DFT results

bare TiN(100) surface, TiCl4 adsorbed, 1.16 nm² of surface per supercell; rev-vdW-DF2//r2SCAN+rVV10 (remark: not checked against measurements); molecular E_ads, negative for exothermic adsorption -3.84 eV
amorphous Ga-Zn oxide (Ga:Zn = 1:1), O atom (bonded to 1 Ga and 3 Zn; 3.45 Å from the defect) at interstitial H (charge -1; as H on metal; nearest metals Zn at 1.7 Å, Zn at 1.9 Å, Ga at 2.4 Å, Ga at 3.2 Å and Zn at 3.3 Å); LAK on r2SCAN geometries (remark: such values missed their lab check; a learned potential made the glass; usually not the lowest form at this charge); C_Q(¹⁷O) -2.73 MHz
a-Si3N4 surface bearing 4.3 NH2 groups and 4.3 NH groups per nm², reaction [C5H7O2]* + HfCl4 → Cl* + [C5H7O2]HfCl3 at a full inhibitor layer of acetylacetone (enol) (bound by Hacac + NH2* → C5H7O2* + NH3; 3.4 per nm²), less one molecule per cell,, 1.16 nm² of surface per supercell; r2SCAN+rVV10 (remark: not checked against measurements; its edge-sharing tetrahedra may be unusually reactive; one patch of a glass that a learned potential made; the separated products may be too high; the slab has a lower form); overall reaction energy, separated reactants to separated products -0.30 eV
reaction SiHI(a) → SiH(a) + I(a) on PtSi(011), Si termination, b < a < c axis convention; rev-vdW-DF2 (remark: not checked against measurements); reaction energy relative to isolated adsorbed species, without coadsorbate interactions -0.41 eV
gas-phase dissociative ionization e⁻ + Ru(EtCp)(CO) → Ru(EtCp) + CO⁺ + 2 e⁻; PBE0-D3(BJ)//ωB97X-D3(BJ) (remark: not checked against measurements); thermochemical threshold at 0 K 16.54 eV
the reaction CH3C(CH2)CH3* → CH3C(CH2)CH2* + H* on Al/Ni-terminated NiAl(110); RPBE//rev-vdW-DF2; apparent activation energy relative to the gas-phase reactant 1.34 eV
amorphous InGaZnO4 (cooled at 3 K/ps), Ga atom (bonded to 4 O; 3.47 Å from the defect) at interstitial H (charge -1; as H on metal; nearest metals Zn at 1.7 Å, Zn at 1.9 Å, In at 2.2 Å, Ga at 2.7 Å and Ga at 3.1 Å); HSE06 on r2SCAN geometries (remark: such values missed their lab check; a learned potential made the glass; usually not the lowest form at this charge; includes a lasting rearrangement of the glass; the sign means little, as η is near 1); ⁷¹Ga C_Q -17.5 MHz
Si2N2O [Cmc21], Al on Si's site, charge +1, spin 1, about C1 symmetry, nucleus: Si with 1 O at 1.61 Å and 3 N at 1.70 to 1.76 Å, 1.76 Å from the atom with the most spin; r2SCAN on HSE06 geometries (remark: the isotropic part lacks core polarization); isotropic HFCC of ²⁹Si 11.8 MHz; anisotropic part b of the silicon-29 hyperfine interaction (where A∥ = a + 2b) -0.25 MHz
alpha′-InAg3, orientation-averaged, single crystal, diffuse surface scattering (p = 0); RPBE + a Boltzmann size-effect model (remark: not checked against measurements; its bulk resistivity comes from a calculation that missed its lab check); thin-film resistivity at 295 K and 5 nm thickness 15.9 μΩ·cm; thin-film resistivity at 295 K and 10 nm thickness 11.6 μΩ·cm; thin-film resistivity at 295 K and 20 nm thickness 9.18 μΩ·cm; thin-film resistivity at 295 K and 50 nm thickness 7.73 μΩ·cm
Ca-substituted perovskite SrTiO3 (4 Ca on Sr sites per 8 formula units), one special quasirandom structure, (110) film biaxially strained by 0%, Pm phase, pseudocubic a ≤ b; GGA-PBEsol (remark: not checked against measurements; the perovskite cell's tilts and polarity may come from its cation order; for one orientation of the dopants); mean interoctahedral B–X–B bond angle 160.2 deg; maximum deviation of the cell angles from 90° 0.1 deg
amorphous Al2O3 with 7.2 OH groups/nm², F atom (bonded to Ta, and to Al of the surface) of intact adsorbed TaF5, θ = 0.90 nm⁻²; r2SCAN ΔSCF on r2SCAN+rVV10 geometries (remark: not checked against measurements; one small patch, and a learned potential made the glass; the surface is metastable, as it has a lower form; a bond of the surface opens); F 1s core-level shift relative to F bonded to Ta in gas-phase TaF5 (heavy-atom neighbor at 1.88 Å) -2.34 eV; initial-state part of the F 1s shift (relative to F bonded to Ta in gaseous TaF5, 1.88 Å from its heavy neighbour) -1.62 eV; final-state (screening) part of the F 1s shift (relative to F bonded to Ta in gaseous TaF5, 1.88 Å from its heavy neighbour) -0.72 eV
Al(CH3CH(CH2)CH3)3Cl on the Al termination of RuAl(100); r2SCAN+rVV10//rev-vdW-DF2 (remark: the same calculation in rev-vdW-DF2 missed its lab check); formation energy w.r.t. Al(s) + CH4(g) + HCl(g) + H2(g) 5.11 eV
S at the Σ3 (111)[1-10] symmetric tilt grain boundary in fcc Cu, one solute atom per 0.66 nm²; GGA-PBEsol (remark: only its sign in r2SCAN was checked against measurements); effect of solute on work of separation, per solute atom, Rice-Wang (positive = cohesion-enhancing, negative = embrittling), without solute rearrangement to other surface sites -1.37 eV
hcp Ru(10-10) / 6.9 C atoms nm⁻² / hcp Ru(10-10), stack order bottom → top, close-packed rows ∥; r2SCAN meta-GGA (remark: an idealized interface); σ_Bader(C) -5.8 e/nm²
heavily boron-doped ZnO (P63mc, 2.78% of the zinc replaced, 1.2×10²¹ dopant atoms/cm³), periodically repeated neutral dopants, lattice constants fixed at the undoped r2SCAN values, no SOC; LAK on r2SCAN geometries (remark: not checked against measurements); Fermi level position with respect to the conduction band edge (E_F − E_c) 1.158 eV
gaseous CFCl2, name: dichlorofluoromethyl radical; r2SCAN-D4//ωB97X-D3(BJ) (remark: this method's mean absolute error is over its lab check's limit); adiabatic electron affinity (EA_a) 1.93 eV